DFT results

Formula	Space group	System	Theory	Remark	net magnetization [μB/atom]
(001)-oriented cubic NNp surface	Fm-3m, no. 225	14.4 Å slab	DFT-PBEsol	-	1.50
(100)-oriented monoclinic Fe₃Ni₂Pt₄ surface	C2/m, no. 12	15.7 Å slab	r2SCAN+rVV10	-	1.43
RuCo4Al5	-	(101) film, about 11 Å thick ({510} on the underlying cubic axes), with Ge for the outermost Al	DFT-HSE06	-	0.32
(010)-oriented orthorhombic FeNi₄Pt₃ surface	Immm, no. 71	7.5 Å slab	DFT-HSE06	-	1.05
(10-11)-oriented rhombohedral Fe₄Mn₂Ni surface	R-3m, no. 166	10.5 Å slab	DFT-PBEsol	doubtful	0.21
Ru₂Ti₃W	-	film, in (110) orientation,, thickness ~9 Å, Co replacing the outermost Ru atoms	DFT-r2SCAN	doubtful	0.24
orthorhombic AlCo₃Mn₂	Cmmm, no. 65	-	HISS	-	1.91
CoNi3Cu3	R3m	(11-20) surface, 3.7 Å film	DFT-PBEsol	-	0.57
MnAu2Ag	I-4m2	(100) surface, 4.0 Å film	DFT-r2SCAN	-	1.18
orthorhombic Co₅Fe₂Ge	Pbam, no. 55	-	DFT-r2SCAN	doubtful: it relaxed to a cell whose proportions differ from the given one's by over 8%	1.72
(110)-oriented cubic Cl₆Cs₂Ru surface	Fm-3m, no. 225	14.3 Å slab	DFT-HSE06	-	0.22
Ca2CuFeO3S	P4/nmm	(100) surface, 5.6 Å film	DFT-PBEsol	-	0.51
Co	-	film, in (0001) orientation,, thickness ~15 Å, Cu replacing the outermost Co atoms	DFT-HSE06	-	1.78
(100)-oriented TiAl3-type Pd₃V surface	-	7.6 Å slab	v2-sregTM	not the ground state	0.33
(11-20)-oriented rhombohedral AcCuF₆ surface	R-3m, no. 166	10.7 Å slab	DFT-r2SCAN	-	0.25
(001)-oriented orthorhombic EuH₂ surface	Pnma, no. 62	10.4 Å slab	DFT-PBEsol	-	2.33